We ran r2SCAN ΔSCF on a F–vacancy defect pair (F_O–V_Ge) in α-quartz GeO2 (charge -3, atom: F with 1 Ge at 1.72 Å, part of the defect) (remark: such values missed their lab check, which had only other elements) and found that its final-state contribution to the F 1s core-level shift relative to F on the O site in charge state +1 is 0.32 eV.